Compound & Space group & System & Theory & G0W0 quasiparticle weight at the Fermi level (r2SCAN starting point) & Band narrowing at EF from r2SCAN to G0W0 [%] & Occupied bandwidth from G₀W₀ on top of r²SCAN [eV] \\
\hline
BaSrHfNbO6 & F-43m & start: r²SCAN & G₀W₀@r2SCAN & 0.587 & 9 & 0.57 \\
TcCoSi4 & I4/mcm & start: r²SCAN & G₀W₀@r2SCAN & 0.70 & 11 & 14.02 \\